Computed values

Compound; Symmetry; Theory; Theoretical band gap [eV]
Hf2SrBaO6; Fm-3m, no. 225; B3LYP; 5.60